| Compound | Symmetry | Theory | Mean atomic volume [A^3/atom] |
|---|---|---|---|
| rhombohedral Sc₄PtAu₂Zn | R-3m | PET-OMat-S (machine-learned potential) | 19.2 |
| monoclinic Sr₄Ni₄Sn₂Si₅Ge | Cm | SevenNet-0 (machine-learned potential) | 20.3 |